Q: What does HSEsol give for the (0001) face of trigonal Fe2Ga3 (P-3m1, no. 164) (19.5 Å thick film)?
A: The work function is 4.76 eV.